Simulation summary

According to rMS-RPBEl, a neutral vacant Mg site (Vac_Mg) (site 2 of 5) in In3PdMg12 in P4/mmm (32-atom cell, from the pure elements) (remark: doubtful: it includes the strain energy of another functional's geometry) has a formation energy of 0.72 eV.
At the r2SCAN level, TaNb3W3 in Cmcm shows a near-Fermi-level density of states (DOS, window half-width ≈ 0.4 eV) of 0.805 states/eV per atom and a ΔE_mix vs. I4/mmm Ta4W3 and I4/mmm Nb4W3 of 2.023 meV per atom.
At the r2SCAN level, Ta2Zr4Si5 in C2/m shows a Si–neighbour distance averaged over the 6 closest atoms of 2.615 Å.
According to HSE06, the (110) surface of Mg4Au5Al in P4/mmm (9.2 Å film) (remark: doubtful: it includes the strain energy of another functional's geometry) has a γ_surf of 0.83 J m⁻².
According to HSE06+D3(BJ), MoWRe2S4Te4 in Cm has a theoretical energy band gap of 0.00 eV.
According to r2SCAN, Nb substituting for Co (6-fold site) in Hf4Co7Ge6 in Im-3m (1 in 14) has a lattice parameter a of 7.839 Å, a mean dopant-site bond length (CN = 6) of 2.587 Å and a relative variation of the volume per atom of 2.334 %.
According to PBEsol, CuLiK4AsSb in Cm has an atomic volume of 30.6 Å3/atom.
At the PBEsol level, a neutral vacant Ba site (Vac_Ba) in BiSnBa2O6 in Fm-3m (40-atom cell) (remark: doubtful) shows a near-Fermi-level density of states (DOS, window half-width ≈ 0.4 eV) of 0.084 states/eV per atom.